With DFT-r2SCAN, we obtain for the O-site F dopant in amorphous InGaZnO (In/Ga/Zn = 1/3/2) (on a fourfold-coordinated O site with Ga (1.86, 1.87, 2.19 Å) and In (2.30 Å) neighbors in the pristine host) (remark: a learned potential made the glass; not checked against measurements; one site in one model) a Fermi level, counted upwards from the conduction band minimum, at which the ion takes two electrons and parts into a neutral O vacancy and a distant ion (charge +1) of 0.35 eV.

Calculations on the step with initial state cyclo[C(C)CHCHCHCH]* and final state CHCHCHCHCC* on Rh (100) with harmonic transition-state theory on RPBE//rev-vdW-DF2 yield a base-10 logarithm of the forward reaction rate constant in s⁻¹ at 200 °C of 4.7, a base-10 logarithm of the forward reaction rate constant in s⁻¹ at 300 °C of 6.2, a base-10 logarithm of the forward reaction rate constant in s⁻¹ at 400 °C of 7.2 and a lg(k_rev/s⁻¹) at 300 °C of 7.2.

With TASK on r²SCAN+rVV10 geometries, we obtain for a shorted capacitor of wurtzite AlN (0001) between Pt(111) electrodes (8 cation planes thick, fcc Pt strained to fit the film, single domain, with 1/3 O added for each outermost cation at its top interface, polarized toward the top interface) (remark: the same calculation in HSE06 missed its lab check; an electrode reconstructed; an interface reacted) an electron Schottky barrier height with polarization pointing away from the interface of 4.35 eV, an electron SBH at the interface on the head side of the polarization vector of 2.89 eV, a hole Schottky barrier height with polarization pointing away from the interface of 1.62 eV and a depth of the valence-band maximum below the electrode Fermi level (P toward the interface) of 3.08 eV.

With DFT-HSE06, we obtain for a pair made of the N self-interstitial and a B dopant on an Al site in wurtzite aluminum nitride (P63mc, hexagonal) (charge +1, spin 1, about Cs symmetry, nucleus: N with 4 Al at 1.84 to 1.87 Å, 2.64 Å from the atom with the most spin) (remark: the ground state is unsure) an isotropic hyperfine parameter A_iso of ¹⁴N of 3.13 MHz, a nitrogen-14 anisotropic hyperfine parameter (A∥ − a)/2 of 1.16 MHz, a ¹⁴N nuclear quadrupole coupling constant of -0.41 MHz, a η of 0.76, a site spin magnetisation (Voronoi-cell integration) of 0.042 electrons and a s-orbital spin population in the atom's PAW sphere of 0.003 electrons.